LaF3(0001), top La atom (originally bonded to 9 F) carrying 2 Br (the surface has 2 F fewer), periodic surface cell, 1.33 nm² in area / r2SCAN+rVV10 / atomic charge of La from Bader analysis 2.33 e / total net charge on the ligands (Bader) -1.42 e / outward shift of the La atom 0.01 Å / bond length from the La atom to its nearest bonded surface atom 2.40 Å / number of surface bonds retained by the La atom 7